Calculated properties

At the TASK level, hexagonal IrMoSi [No. 189] shows a calculated VBM–CBM gap of 0.0 eV.

According to r2SCAN meta-GGA, trigonal BaFeO6Te [No. 149] has a compression modulus of 105 GPa.